DFT results

According to DFT (r2SCAN), an O atom (bonded to 3 In and 1 Ga; 3.50 Å from the defect) at an O vacancy (charge +2; the missing O was bonded to 2 Ga and 1 Zn; nearest metals Zn at 2.3 Å, Ga at 2.5 Å, Ga at 2.7 Å, In at 3.3 Å and Ga at 3.8 Å) in low-density a-InGaZnO4 (ρ = 5.24 g/cm³) (remark: not checked against measurements; a learned potential made the glass; includes a lasting rearrangement of the glass; without the cell's charged background, about 0.2 eV higher per unit of positive charge; with the core hole its sign may differ) has an initial-state chemical shift of the O 1s binding energy from its mean in the defect-free film of 0.17 eV and an initial-state contribution to the O 1s binding energy shift, referenced to the same atom with no defect present of -0.18 eV.